monoclinic sulphur [P2_1/c, no. 14]
functional: rev-vdW-DF2
calculated band gap: 1.96 eV
experimental value: S (Fddd): band gap 2.65 eV (298 K)

rhombohedral Lu6UO12
functional: hybrid DFT (HSE06)
calculated band gap: 3.63 eV

NiAs-type aluminum arsenide, -2% uniaxial strain along [0001]
functional: TPSS
calculated band gap: 0.00 eV
experimental value: unstrained AlAs (F-43m): band gap 2.16 eV (298 K)

trigonal SrMgAg2In2 [P-3m1, no. 164], -0.5% biaxial strain in the (0001) plane
functional: r2SCAN+SOC
calculated band gap: 0.00 eV

α-Y2Si2O7 [P-1], -0.5% uniaxial strain along [001]
functional: hybrid DFT (HSE06)
calculated band gap: 6.54 eV

tetragonal ZrTi7Au2Ag2 [I4mm, no. 107], +2.25% biaxial strain in the (001) plane
functional: vdW-DF-cx
calculated band gap: 0.00 eV

monoclinic Bi4Te4SeS [P2/m, no. 10], -2.25% uniaxial strain along [010]
functional: evGW@r2SCAN
calculated band gap: 0.77 eV

tetragonal Hg5SeTe4 [I-4m2, no. 119], +3.6% shear strain between [001] and [110]
functional: DFT (r2SCAN)
calculated band gap: 0.00 eV